Computed values

Crystal  Case  Theory  Remark  Result
As vacancy close to the interface between Al2O3 and the As-terminated GaAs(001) surface  9.4 Å into the GaAs from interface 1, the upper As-terminated (001) face of GaAs against Al2O3, at a site bonded to 4 Ga  HSE06  one site in one model; one charge is only metastable; this method missed its lab check  (+3/+1) charge transition level above the VBM of GaAs -0.08 eV; distance below the GaAs CBM of the Fermi level at which charge states +3 and +1 have equal formation energy 1.33 eV; (+3/+1) charge transition level above the a-Al2O3 VBM 3.84 eV; thermodynamic transition level (+3/+1), energy below the conduction band minimum of amorphous Al2O3 1.60 eV; (+2/+1) charge transition level above the VBM of GaAs -0.28 eV; distance below the GaAs CBM of the Fermi level at which charge states +2 and +1 have equal formation energy 1.53 eV
Ga_As substitutional defect near the HfO2/GaAs(110) interface  5.2 Å into the GaAs from interface 1, the upper (110) face of GaAs against HfO2, at a site bonded to 4 Ga  HSE06  one site in one model; this method missed its lab check  (+1/0) charge transition level above the VBM of GaAs 0.05 eV; distance below the GaAs CBM of the Fermi level at which charge states +1 and 0 have equal formation energy 1.20 eV; (+1/0) charge transition level above the a-HfO2 VBM 3.47 eV; thermodynamic transition level (+1/0), energy below the conduction band minimum of amorphous HfO2 2.08 eV; (0/-1) charge transition level above the VBM of GaAs 0.46 eV; distance below the GaAs CBM of the Fermi level at which charge states 0 and -1 have equal formation energy 0.79 eV